hexagonal Ru3Co in P-6m2 | PBEsol | resistivity at 300 K with current parallel to a: 9.4 uOhm cm | electrical resistivity along the c axis at 300 K: 11 uOhm cm
orthorhombic tin monoxide in Pmn2_1 | r2SCAN + spin-orbit coupling | intrinsic electrical conductivity divided by the relaxation time at 900 K: 0.00034 ×10¹⁸ per Ω m s
monoclinic Mg2BaSi2O7 in C2/c, at 300 kelvin | r2SCAN | lattice thermal conductivity (κ_l) along [100]: 1.3 W/(m·K) | lattice thermal conductivity along [010]: 1.9 W/(m·K) | LTC along the c-axis: 2.1 W/(m·K)
orthorhombic Ni2Mg3Gd2 in Cmmm | PBEsol | resistivity at 300 K with current parallel to a: 21 uOhm cm | 300 K resistivity in the b direction: 43 uOhm cm | electrical resistivity along the c axis at 300 K: 23 uOhm cm
triclinic SnAg2SrSeS3 in P1 | r2SCAN+rVV10 and r2SCAN | electron Fröhlich coupling constant: 1.09 | electron polaron binding energy: 24 meV | polaron mass for electrons: 0.34 m0 | α_h: 1.34 | binding energy of the hole polaron: 29 meV | hole effective mass including the polaron correction: 0.52 m0
tetragonal Ba8As5F in I-4 | HSE06 + spin-orbit coupling | relaxation-time-normalized electrical conductivity of the undoped crystal parallel to the a axis at 900 K: 0.00067 ×10¹⁸ per Ω m s | intrinsic c-axis conductivity per unit relaxation time (σ_c/τ) at T = 900 K: 0.0014 ×10¹⁸ per Ω m s
ZnSiO3 in Pbca | r2SCAN | phonon cut-off frequency ν_max: 1137 cm^-1 | zone-center wavenumber ν_LO of the highest longitudinal mode: 1137 cm^-1 | phonon band center: 460 cm^-1 | T_D derived from the average phonon frequency: 883 K | maximum phonon gap: 56 cm^-1 | E_ZPE: 85.6 meV per atom
orthorhombic HfCuKS3 in Cmcm, CB electrons | r2SCAN + spin-orbit coupling (remark: The undoped crystal's own electrons and holes change the coefficient by 10 μV/K or more up to 10¹⁸ per cm³ at 900 K, and the second set's often at heavier doping and lower temperature too. Those values hang on the gap, and on giving electrons and holes the same relaxation time. r2SCAN usually makes a gap too narrow. HSE06 gives these bands a gap of 1.64 eV) | 600 K Seebeck coefficient when doped to 1e+18 carriers per cubic centimeter: -686 uV/K | 600 K Seebeck coefficient when doped to 1e+19 carriers per cubic centimeter: -488 uV/K | 600 K Seebeck coefficient when doped to 1e+20 carriers per cubic centimeter: -291 uV/K | 600 K Seebeck coefficient when doped to 1e+21 carriers per cubic centimeter: -101 uV/K